Within RPBE ΔSCF on r2SCAN+rVV10 geometries, a surface Mo atom (bonded to 10 Mo, and to 2 Cl of the adsorbate; 0.1 Å above the adsorbate-free surface's top heavy atom) beside the adsorbed product of the step SiH2Cl* → SiH2* + Cl* (earlier: SiH2Cl2 dissociates at its bond to Cl) on pristine molybdenum (110) substrate (adsorbed at a surface density of 0.89 × 10¹⁴ per cm²) (remark: its lab check passed, but had no case like this; the product may have lower forms) is found to have a Mo 3d5/2 binding energy (referenced to the Fermi level, calibrated to one measured line) of 227.82 eV and a Mo 3d5/2 binding energy shift relative to the substrate peak of -0.07 eV.